monoclinic LaY2NpO8 (space group No. 10) was studied in DFT (r2SCAN), where its average partial charge on lanthanum by Bader partitioning equals 2.15 e, its average partial charge on yttrium by Bader partitioning equals 2.26 e, its average partial charge on neptunium by Bader partitioning equals 2.90 e and its average partial charge on oxygen by Bader partitioning equals -1.20 e.
Within DFT (r2SCAN), tetragonal BaLaSn (space group No. 139) is found to have a PDOS(EF) of barium 5d orbitals per eV per atom of Ba of 0.24, a PDOS(EF) of lanthanum 5d orbitals per eV per atom of La of 0.77, a PDOS(EF) of lanthanum 4f orbitals per eV per atom of La of 0.084, a PDOS(EF) of tin 5s orbitals per eV per atom of Sn of 0.007 and a PDOS(EF) of tin 5p orbitals per eV per atom of Sn of 0.28.